DFT results

At the HSE level, Ca on Hf's site next to W on Hf's site in monoclinic HfO2 (P21/c) (charge -2, spin 1, about C1 symmetry, nucleus: Ca with 7 O at 2.20 to 2.42 Å, part of the defect, 3.29 Å from the atom with the most spin) (remark: the isotropic part lacks core polarization) shows a smallest-magnitude principal value of the ⁴³Ca hyperfine tensor of -0.58 MHz, an intermediate-magnitude principal value of the ⁴³Ca hyperfine tensor of -0.62 MHz and a ⁴³Ca hyperfine tensor eigenvalue of largest absolute value of -1.08 MHz.